r2SCAN, from the optical spectrum predicts that Sr$_3$Ge$_2$N$_2$ (space group P2$_1$/m, no. 11) has a plasma energy of the free electrons of 2.29 eV.

r2SCAN, from the optical spectrum gives ordered Hf$_{0.25}$Ti$_{0.75}$ (space group P6$_3$/mmc, no. 194) a plasma energy of the free electrons of 3.64 eV.

r2SCAN, from the optical spectrum predicts that Sc3CoSi2 (space group Pnma) has a plasma energy of the free electrons of 1.45 eV.

r2SCAN, from the optical spectrum gives Sr$_2$Cu$_{15}$Zn$_2$ (space group R$\bar{3}$m, no. 166) a plasma energy of the free electrons of 4.82 eV.

r2SCAN, from the optical spectrum gives Sc$_6$RhTe$_2$ (space group P$\bar{6}$2m, no. 189) a plasma energy of the free electrons of 2.00 eV.

r2SCAN, from the optical spectrum predicts that Zr$_2$Ni$_2$P$_3$ (space group C2/m, no. 12) has a plasma energy of the free electrons of 2.60 eV.

r2SCAN, from the optical spectrum predicts that YCoGa$_2$ (space group Cmmm, no. 65) has a plasma energy of the free electrons of 1.98 eV.

r2SCAN+rVV10, from the optical spectrum predicts that MoAlSi (space group I4mm, no. 107) has a plasma energy of the free electrons of 3.47 eV.

r2SCAN, from the optical spectrum predicts that Ti$_2$Nb$_5$Mo$_4$ (space group C2/m, no. 12) has a plasma energy of the free electrons of 5.43 eV.

r2SCAN, from the optical spectrum predicts that Sc$_5$Si$_6$ (space group Cmmm, no. 65) has a plasma energy of the free electrons of 3.32 eV.

r2SCAN, from the optical spectrum gives InSnSb (space group Imm2) a plasma energy of the free electrons of 7.01 eV.

r2SCAN, from the optical spectrum predicts that Mn$_3$FeAl$_4$ (space group P4/mmm, no. 123) has a plasma energy of the free electrons of 3.66 eV.

r2SCAN+rVV10, from the optical spectrum gives NaBa$_2$O (space group Cmme, no. 67) a plasma energy of the free electrons of 2.41 eV.

r2SCAN, from the optical spectrum gives LaNiCuSn$_2$ (space group P4/nmm, no. 129) a plasma energy of the free electrons of 4.75 eV.

r2SCAN+rVV10, from the optical spectrum gives Dy$_3$Ni$_6$Ga$_2$ (space group Im$\bar{3}$m, no. 229) a plasma energy of the free electrons of 2.19 eV.

r2SCAN+rVV10, from the optical spectrum gives Th$_2$Cu$_2$Sn (space group Cmmm, no. 65) a plasma energy of the free electrons of 3.72 eV.

r2SCAN, from the optical spectrum gives Co$_3$Ni$_7$ (space group C2/m, no. 12) a plasma energy of the free electrons of 6.72 eV.

r2SCAN, from the optical spectrum predicts that BaPd2Sn (space group Pnma) has a plasma energy of the free electrons of 3.20 eV.

r2SCAN, from the optical spectrum predicts that Sc$_4$GeS$_3$ (space group I4/mmm, no. 139) has a plasma energy of the free electrons of 4.58 eV.

r2SCAN+rVV10, from the optical spectrum gives SmSnBi (space group Cmcm, no. 63) a plasma energy of the free electrons of 5.17 eV.

r2SCAN, from the optical spectrum gives V4SiC2 (space group Cmcm) a plasma energy of the free electrons of 2.62 eV.

r2SCAN, from the optical spectrum predicts that Ti$_6$Ni$_7$ (space group I4/mmm, no. 139) (wavelength: 633, thickness: 10) has a plasma energy of the free electrons of 2.41 eV.

r2SCAN+rVV10, from the optical spectrum predicts that HfZn$_2$Ga (space group P4/mmm, no. 123) has a plasma energy of the free electrons of 5.42 eV.

r2SCAN, from the optical spectrum gives Y$_5$Ge$_3$ (space group P6$_3$/mcm, no. 193) a plasma energy of the free electrons of 1.69 eV.